Formula  Space group  System  Functional  Remark  Result
interstitial Co atom in sp²-bonded a-BN  -  average of the lowest-energy sites of the cells  PBEsol on r2SCAN geometries  not checked against measurements; the glass is a bond-switching model  (2+/1+) defect level above the top of the valence band 0.22 eV
bixbyite In2O3  Ia-3  Te on O's site, net spin 0 μB at charge +2 and 1 μB at charge +1  HSE06  one charge is never the lowest (negative U)  (2+/1+) defect level above the top of the valence band 2.31 eV; (2+/1+) defect level below the bottom of the conduction band 0.29 eV
cubic ordered Mg₀.₂₅Zn₀.₇₅Se  P4̄3m  tungsten atom occupying a magnesium lattice site, atomically ordered alloy  r2SCAN with HSE06 band edges  spin-orbit coupling matters here, and is left out; less sure for a partly filled d or f shell; a charge may not be stable; an unsure finite-size correction; the host's gap may be too narrow  (3+/2+) defect level above the top of the valence band 0.01 eV; (3+/2+) defect level below the bottom of the conduction band 2.63 eV
cubic diamond (carbon)  -  beryllium-oxygen pair (Be_C–O_C), ground-state configuration in each charge state  r2SCAN  -  (1-/2-) defect level above the top of the valence band 4.06 eV; pressure derivative of the (-1/-2) level position above the valence-band maximum 4 meV/GPa; linear pressure coefficient of E_CBM − ε(-1/-2) 1 meV/GPa
monoclinic ordered Sc₀.₁₂₅Al₀.₈₇₅N  Cm  palladium at an interstitial site, atomically ordered alloy  DD-RSH-CAM  a lower state may be missing; not converged with the cell's size; less sure for a partly filled d or f shell; a charge may not be stable; this method missed its lab check  (0/2-) defect level above the top of the valence band 5.83 eV; (0/2-) defect level below the bottom of the conduction band 0.17 eV
zinc-blende indium(III) antimonide  -  beryllium atom occupying an indium lattice site  r2SCAN+rVV10 with HSE06 band edges + a hydrogenic model with r2SCAN's band mass  an unsure finite-size correction; spin-orbit coupling matters here, and is left out; this method missed its lab check  acceptor ionization energy (0/1-) 0.02 eV; (0/1-) defect level below the bottom of the conduction band 0.34 eV
baddeleyite (zirconium oxide)  -  niobium-scandium pair (Nb_Zr–Sc_Zr), ground-state configuration in each charge state  r2SCAN  not checked against measurements  acceptor ionization energy (0/1-) 3.43 eV; pressure derivative of the (0/-1) level position above the valence-band maximum 21 meV/GPa; linear pressure coefficient of E_CBM − ε(0/-1) -21 meV/GPa
wurtzite aluminium nitride  -  beryllium-germanium pair (Be_Al–Ge_Al), ground-state configuration in each charge state  DD-r2SCAN  the pair may not be bound; its two charges lie on unlike sites or axes; not checked against measurements  (0/2-) defect level above the top of the valence band 5.87 eV; pressure derivative of the (0/-2) level position above the valence-band maximum 30 meV/GPa; linear pressure coefficient of E_CBM − ε(0/-2) 14 meV/GPa
alpha-aluminium oxide  R3̄c  tellurium atom occupying an oxygen lattice site, total magnetic moment 1 μB for q = +3 and 0 μB for q = +2, metastable configuration at q = +2  DD-r2SCAN  one charge is never the lowest (negative U)  (3+/2+) defect level above the top of the valence band 4.67 eV; (3+/2+) defect level below the bottom of the conduction band 5.48 eV
zinc-blende aluminium arsenide  -  rhenium atom occupying an aluminum lattice site  DD-RSH-CAM  spin-orbit coupling matters here, and is left out; less sure for a partly filled d or f shell  (2+/1+) defect level above the top of the valence band 0.30 eV; (2+/1+) defect level below the bottom of the conduction band 1.93 eV; (1+/0) defect level above the top of the valence band 0.79 eV; donor ionization energy (1+/0) 1.44 eV; acceptor ionization energy (0/1-) 2.05 eV; (0/1-) defect level below the bottom of the conduction band 0.19 eV
hexagonal La2O3  P-3m1  Ir on La's site  HSE06  spin-orbit coupling matters here, and is left out; less sure for a partly filled d or f shell; r2SCAN misplaces the host's 4f levels; a charge may not be stable; the host's gap may be too narrow  (2+/1+) defect level above the top of the valence band 1.75 eV; (2+/1+) defect level below the bottom of the conduction band 3.48 eV; (1+/0) defect level above the top of the valence band 1.86 eV; donor ionization energy (1+/0) 3.38 eV
ferroelectric LiNbO3  R3c  Rh on Li's site  r2SCAN with HSE06 band edges  less sure for a partly filled d or f shell; the host's gap is unsure  (0/2-) defect level above the top of the valence band 4.15 eV; (0/2-) defect level below the bottom of the conduction band 0.88 eV